First-principles data

- bare ruthenium(0001), reaction [CH3S]* + Ru(tmm)(CO)3 → [CH3S]Ru(tmm)(CO)2* + CO (Ru(tmm)(CO)3 = tricarbonyl(trimethylenemethane)ruthenium) at a full inhibitor layer of methanethiol (bound by MeSH → CH3S* + ½ H2; 6.3 per nm²), less one molecule per cell,, 1.57 nm² supercell: r²SCAN+rVV10 (remark: not checked against measurements; a spectator ligand has slipped on or left its metal; the separated products may be too high) reaction energy including product desorption, relative to the separated reactants 0.69 eV
- otherwise H-covered Si(001)-2×1, reaction Si3H8(g) → SiH(SiH3)2* + H* (dissociative adsorption) at the two atoms of one dimer (bare Ge and bare Ge), 2.36 nm² cell: r²SCAN+rVV10 bond distance of the new Si-Ge bond in the product state 2.39 angstrom, bond distance of the new H-Ge bond in the product state 1.54 angstrom
- amorphous indium-zinc oxide (1:3 In:Zn), O atom (bonded to 1 In and 3 Zn; 2.70 Å from the defect) at an O vacancy holding one H (charge +1; as H on metal; the missing O was bonded to 3 In and 1 Zn; nearest metals Zn at 2.0 Å, In at 2.1 Å, In at 2.2 Å, In at 2.7 Å and Zn at 2.8 Å): LAK on r²SCAN geometries (remark: such values missed their lab check; a learned potential made the glass; the sign means little, as η is near 1) ¹⁷O QCC (C_Q) 2.47 MHz
- aqueous species Ge(H2O)4²⁺, distorted seesaw, singlet: B3LYP-D4/C-PCM with no outer waters shortest Ge–OH2 bond length 2.044 angstrom, largest Ge–O_w bond distance 2.273 angstrom
- methylated amorphous SiO2 (a model of SiOCH), with 2.8 Si-CH3 and 1.4 OH per nm², reaction O-H* + Zr(NMe2)4 → O-Zr(NMe2)3* + HNMe2 (Zr(NMe2)4 = tetrakis(dimethylamido)zirconium), 1.45 nm² cell, gas at 10 Pa: transition-state theory on r²SCAN+rVV10 (remark: not checked against measurements; an upper limit; one patch of a glass that a learned potential made; the slab may have a lower form) E_A (Arrhenius) for volatile product desorption at 250 °C 0.64 eV, base-10 logarithm of the Arrhenius A factor for release of the gaseous product from the surface, in s⁻¹, at 250 °C 17.5, common logarithm of k_des in s⁻¹ for the volatile product at 250 °C 11.3
- V_OH defect (one H inside an O vacancy) in a-In-Ga-Zn-O with In:Ga:Zn = 2:1:3, q = +1, d(H–Zn) = 1.74, 1.76 Å, d(H–In) = 2.27 Å, nearest H···O = 2.72 Å: r2SCAN (remark: a learned potential made the glass; this method's wavenumbers just missed their lab check) ω_max of H (harmonic) 1373 cm^-1, Bader charge of the hydrogen atom -0.49 e
- gaseous Co(OH)2⁻, anion of: dihydroxocobalt: ωB97M-V//ωB97X-D3(BJ) ground-state 2S + 1 value 3
- Si(100)-(2×1):H with H–Si–Si–H dimers, S atom (in F2S; bonded to 2 F, and to 2 Si of the surface) of reacted SF4 (split into F2S (on Si) and 2 × F (on Si)), adsorbed at an areal density of 0.85/nm²: r²SCAN on r²SCAN+rVV10 geometries (remark: other products may be lower) ground-state QTAIM charge of S -0.08 e
- atomic F adsorbed on hydroxylated monoclinic HfO2(-111), with 2.3 terminal OH and 2.3 bridging OH per nm², areal density of adsorbates: 0.76 nm⁻²: r²SCAN+rVV10 (remark: not checked against measurements) adsorption energy (negative if bound) -2.98 eV, adsorption energy per half F2 molecule consumed, free F2 as reference -2.12 eV
- gaseous GeHF2, name: difluorogermyl radical: binary-encounter-Bethe (BEB) theory on Hartree-Fock orbitals with an ωB97M-V threshold maximum total EI cross section 4.96 Å²
- hydrogen interstitial (H_i) in a-In-Ga-Zn-O with In:Ga:Zn = 3:1:2, sample #5, 168 atoms: r2SCAN (remark: a learned potential made the glass; not checked against measurements; the RPA puts such levels lower in energy; the trap may ionise in a larger cell) CTL (+1/-1) depth from the CBM, most stable site at each charge -0.92 eV
- Sb-doped Ta(110) (one substitutional dopant, site 4.6 Å below the surface): RPBE on rescaled rev-vdW-DF2 geometries (remark: the same calculation in rev-vdW-DF2 missed its lab check on pure metals) substitution energy of Sb for Ta (Sb referenced to gas-phase SbH3 minus 3/2 H2, Ta to solid Ta) -1.14 eV
- B4C in Cm, interstitial Co: r2SCAN Bader charge of the Co atom in charge state +2 0.74 e, Bader charge of the Co atom in charge state +1 0.49 e, Bader charge of the Co atom in charge state 0 0.20 e, Bader charge of the Co atom in charge state -1 0.07 e
- borophosphosilicate glass (Si28B6P4O75, B:P:Si = 3:2:14), one HF molecule, at the limiting constriction of one cell, ringed by 9 Si, 2 B, 2 P and 13 O atoms, centre 2.33 Å from the nearest atom of the unperturbed matrix, nearest contact H–O at 1.65 Å: r²SCAN on r²SCAN+rVV10 geometries (remark: not checked against measurements; the glass is a bond-switching model; for the intact gas, which may also react with the glass) activation energy for permeation, from the gas phase to the top of the easiest path through the glass -0.06 eV, percolation barrier for diffusion through the glass, measured from the deepest site 0.70 eV
- interstitial H in amorphous In-Ga-Zn oxide (In:Ga:Zn = 1:2:1), charge -1, with H bonded to Zn at 1.55 Å, Ga at 2.06 Å, and 2.43 Å from the nearest O: r2SCAN (remark: a learned potential made the glass; this method's wavenumbers just missed their lab check) ω_max of H (harmonic) 1842 cm^-1, Bader charge of the hydrogen atom -0.40 e
- non-crystalline In–Ga–Zn oxide with [In]:[Ga]:[Zn] = 1:3:2, O atom (bonded to 2 Ga and 1 Zn; 3.66 Å from the defect) at an O vacancy (charge 0; the missing O was bonded to 1 In, 1 Ga and 2 Zn; nearest metals Ga at 1.5 Å, Zn at 1.5 Å, Zn at 2.3 Å, In at 2.7 Å and Ga at 3.4 Å): r2SCAN (remark: not checked against measurements; a learned potential made the glass; with the core hole its sign may differ) O 1s binding energy shift in the initial-state approximation, relative to the O mean in the pristine film 0.05 eV, O 1s binding energy shift in the initial-state approximation, relative to the same atom without the defect -0.17 eV
- gaseous SnH3(NiPr2), name: (diisopropylamido)trihydridotin: binary-encounter-Bethe (BEB) theory on Hartree-Fock orbitals with an ωB97M-V threshold (remark: not checked against measurements) total ionisation cross section σ_ion for 50 eV electrons 21.8 Å², total ionisation cross section σ_ion for 70 eV electrons 23.0 Å², total ionisation cross section σ_ion for 100 eV electrons 22.2 Å², total ionisation cross section σ_ion for 200 eV electrons 17.4 Å², total ionisation cross section σ_ion for 500 eV electrons 10.1 Å², total ionisation cross section σ_ion for 1000 eV electrons 6.07 Å²
- Al-substituted anatase TiO2 with 2 Al on the Ti sublattice and 1 vacancy on the O sublattice per 8 f.u., lowest arrangement found, (101) film at -2% biaxial strain, space group P-1, the ideal anatase cell's axes: PBEsol (remark: not checked against measurements; the anatase cell is partly reconstructed; functionals give different space groups; for one orientation of the dopants) cell length a 3.431 angstrom, b-axis lattice constant 3.573 angstrom, unit-cell dimension c 10.399 angstrom, formula unit volume V_fu 31.09 Å^3, max. cell-angle deviation from 90° 12.4 degrees
- a-InGaZnO4, Ga atom (bonded to 4 O; 2.11 Å from the defect) at an O vacancy holding one H (charge -1; as H on metal; the missing O was bonded to 1 In, 2 Ga and 1 Zn; nearest metals Ga at 1.8 Å, Ga at 2.1 Å, In at 2.3 Å, Zn at 2.4 Å and In at 3.7 Å): HSE06 on r²SCAN geometries (remark: such values missed their lab check; a learned potential made the glass; metals trap two of the electrons, and in HSE06 such forms are almost never as stable as charge +1) gallium-71 quadrupolar coupling C_Q 37.2 MHz
- gaseous Pt(CO)2(PF3)⁺, doublet, cation of: dicarbonyl(trifluorophosphine)platinum: ωB97X-D3(BJ) zero point energy (ZPE) 0.738 eV
- zinc-blende AlP in F-43m, Ge on Al's site, charge +1: r2SCAN Ge–P interatomic distance (4 closest P neighbours) 2.36 angstrom, Ge–P stretching force constant for the 4 nearest P neighbors 6.8 eV/Å²
- perovskite SrTiO3 with 1 Zr for Ti in 4 formula units, (001) film at 0% biaxial strain, space group P1, pseudocubic axes a ≤ b: PBEsol (remark: not checked against measurements; for one orientation of the dopants; omits the quantum motion that keeps real SrTiO3 non-polar; includes local shifts around the defects) mean Ti polar displacement along the a axis 0.067 angstrom, site-averaged Ti polar displacement δ_b 0.065 angstrom, mean polar displacement Δ_Ti along c 0.091 angstrom
- a single Cu adatom on Cu(111) with Zr in a quarter of its top layer: PBEsol (remark: not checked against measurements; the added element's arrangement is assumed) adatom migration barrier for hopping in the most favourable direction 0.669 eV, exchange diffusion barrier with a surface atom 0.728 eV
- O vacancy close to the Si(110)/SiO2 interface, distance to interface 1 = 3.5 Å, in a-SiO2, Si coordination number 2: TASK (remark: one site in one model; one charge is only metastable; not converged with the cell's size; the same calculation in HSE06 missed its lab check) (+2/+1) charge transition level above the Si VBM -1.03 eV, (+2/0) charge transition level above the Si VBM -1.57 eV